Calculations on monoclinic CdMnMg2SeTe3 (Pm) with MACE-MPA-0 (machine-learned potential) (remark: not the ground state) yield a lowest optical phonon at the zone centre (negative if imaginary) of 32.35 cm⁻¹.

With DFT-LDA, we obtain for Ag4TeSeS6 (P1) a theoretical band gap of 1.10 eV.

Calculations on trigonal SnAlSb (P-3m1) with MACE-MPA-0 (machine-learned potential) yield an energy of formation of 0.00 eV/atom.

With HSE03, we obtain for monoclinic Sn2InPd8 (C2/m) a density of states within about 0.4 eV of the Fermi level of 0.347 states/eV per atom.